DFT results

## AlB₃N₄ (P4̄3m, no. 215), -1.5% [110] uniaxial strain, lateral dimensions fixed
GFN1-xTB (tight binding) results
energy difference ΔE with respect to the unstrained lattice: 2.842 meV/atom
applied uniaxial stress (σ > 0 for tension): -8.533 GPa

## ordered In₀.₆Al₀.₄P (I4̄m2, no. 119), ε_biax = -2% in the (001) plane
rVV10 results
energy difference ΔE with respect to the unstrained lattice: 6.188 meV/atom
average in-plane stress (tensile positive): -2.077 GPa

## Ga₂BAs₃ (I4̄m2, no. 119), +3% biaxial strain in (001), no Poisson relaxation
PBEsol results
energy difference ΔE with respect to the unstrained lattice: 18.79 meV/atom
average in-plane stress (tensile positive): 5.109 GPa

## Al6P2AsSb3 (P3m1), +1.5% biaxial strain in the (11-20) plane
r2SCAN results
energy difference ΔE with respect to the unstrained lattice: 4.996 meV/atom
average in-plane stress (tensile positive): 2.092 GPa

## calcium zirconium lead oxide CaZrPbO₅ (P1̄, no. 2), +2.4% axial strain in the [100] direction
PBEsol results
energy difference ΔE with respect to the unstrained lattice: 3.357 meV/atom
applied uniaxial stress (σ > 0 for tension): 3.205 GPa

## SrGeF₆ (Fm3̄m, no. 225), +2.4% biaxial strain in (111), no Poisson relaxation
PBEsol results
energy difference ΔE with respect to the unstrained lattice: 7.000 meV/atom
average in-plane stress (tensile positive): 2.377 GPa

## rhombohedral Al₄C₃, +1% axial strain in the [112̄0] direction
PET-MAD-S 1.6 (machine-learned potential) results
energy difference ΔE with respect to the unstrained lattice: 0.925 meV/atom
applied uniaxial stress (σ > 0 for tension): 2.562 GPa

## ordered In₀.₂₅Ga₀.₇₅As (Pmm2, no. 25), +1% biaxial strain in (010), no Poisson relaxation
PET-OMAD-S (machine-learned potential) results
energy difference ΔE with respect to the unstrained lattice: 2.084 meV/atom
average in-plane stress (tensile positive): 1.368 GPa

## ordered Ta₀.₅Nb₀.₅Bi (Pmm2, no. 25), ε_biax = -2% in the (010) plane
rev-vdW-DF2 results
energy difference ΔE with respect to the unstrained lattice: 6.345 meV/atom
average in-plane stress (tensile positive): -2.292 GPa

## layered hexagonal MgMoN₂, ε_biax = +1% in the (0001) plane
PBEsol results
energy difference ΔE with respect to the unstrained lattice: 3.752 meV/atom
average in-plane stress (tensile positive): 6.727 GPa

## BeZnGe₂As₄ (I4̄, no. 82), +1% axial strain in the [110] direction
PBEsol results
energy difference ΔE with respect to the unstrained lattice: 0.765 meV/atom
applied uniaxial stress (σ > 0 for tension): 1.163 GPa

## yttrium aluminum nitride Y₂AlN₃ (Immm, no. 71), ε_biax = +0.8% in the (010) plane
PET-OMat-S (machine-learned potential) results
energy difference ΔE with respect to the unstrained lattice: 1.760 meV/atom
average in-plane stress (tensile positive): 2.632 GPa

## C40 CrSi₂ (P6₂22, no. 180), +4.5% [112̄0] uniaxial strain, lateral dimensions fixed
MACE-MPA-0 (machine-learned potential) results
energy difference ΔE with respect to the unstrained lattice: 24.68 meV/atom
applied uniaxial stress (σ > 0 for tension): 14.00 GPa

## inverse perovskite Ti₃InN, +1.5% axial strain in the [001] direction
HSE06 results
energy difference ΔE with respect to the unstrained lattice: -8.977 meV/atom
applied uniaxial stress (σ > 0 for tension): -3.731 GPa

## yttrium scandium indium nitride YSc₂InN₄ (I4/mmm, no. 139), +2% axial strain in the [110] direction
PET-MAD-S 1.6 (machine-learned potential) results
energy difference ΔE with respect to the unstrained lattice: 4.567 meV/atom
applied uniaxial stress (σ > 0 for tension): 5.707 GPa

## TeP2O6F2 (P-3), -0.5% biaxial strain in the (0001) plane
rVV10 results
energy difference ΔE with respect to the unstrained lattice: 0.109 meV/atom
average in-plane stress (tensile positive): -0.239 GPa